DFT results

Within PBEsol on rescaled r²SCAN geometries, He bound to the Ti vacancy in orthorhombic titanium monosilicide (#62) (remark: not checked against measurements) is found to have a common logarithm of the vacancy content per matrix atom that puts half of the He in He–vacancy complexes at 100 °C of -36.1, a common logarithm of the vacancy content per matrix atom that puts half of the He in He–vacancy complexes at 400 °C of -20.0 and a common logarithm of the vacancy content per matrix atom that puts half of the He in He–vacancy complexes at 800 °C of -12.5.
Within r²SCAN, He trapped at a vacancy of Ta in TaC (Fm-3m) (remark: not checked against measurements) is found to have a common logarithm of the vacancy content per matrix atom that puts half of the He in He–vacancy complexes at 100 °C of -67.5, a common logarithm of the vacancy content per matrix atom that puts half of the He in He–vacancy complexes at 400 °C of -37.5 and a common logarithm of the vacancy content per matrix atom that puts half of the He in He–vacancy complexes at 800 °C of -23.6.
Within RPBE on rescaled r²SCAN geometries, He trapped at a vacancy of Si in Mo3Si (Pm-3n) (remark: not checked against measurements) is found to have a common logarithm of the vacancy content per matrix atom that puts half of the He in He–vacancy complexes at 100 °C of -45.2, a common logarithm of the vacancy content per matrix atom that puts half of the He in He–vacancy complexes at 400 °C of -25.6 and a common logarithm of the vacancy content per matrix atom that puts half of the He in He–vacancy complexes at 800 °C of -16.4.